Calculations on BaRh$_2$Ge$_2$As$_4$ [Pc] with r2SCAN yield an atomic volume of 21.8 A^3/atom.
With r2SCAN+U, we obtain for TiIrF$_5$ (titanium iridium fluoride) [P-1] an atomic volume of 12.9 A^3/atom.
Calculations on Li$_5$InTe$_4$ (lithium indium telluride) [P-42m] with r2SCAN+rVV10 yield an atomic volume of 26.8 A^3/atom.
With r2SCAN+U, we obtain for Co$_3$MnF$_{12}$ (cobalt manganese fluoride) [C2/c] an atomic volume of 12.0 A^3/atom.
With r2SCAN, we obtain for AgNiO$_3$ (silver nickel oxide) [Cmmm] an atomic volume of 10.3 A^3/atom.
With r2SCAN, we obtain for Ag3InGeO5 [Cm] an atomic volume of 13.4 A^3/atom.
With r2SCAN+rVV10, we obtain for Ni$_7$IrTa$_4$Te$_8$ (nickel iridium tantalum telluride) [Cm] an atomic volume of 20.0 A^3/atom.
With PBEsol, we obtain for TaV$_2$Mo$_2$C$_3$ (tantalum vanadium molybdenum carbide) [I4/mmm] an atomic volume of 11.3 A^3/atom.